Compound & Symmetry & System & Theory & Remark & Result \\
\hline
Cu6Ni5 & No. 12 & - & MS-PBEl & doubtful: it includes the strain energy of another functional's geometry & formation energy 0.05 eV per atom \\
C2Mo3N2Ta & No. 187 & (11-20) slab, 7.2 Å slab & PBEsol & - & density of states within about 0.2 eV of the Fermi level 0.475 states/eV per atom \\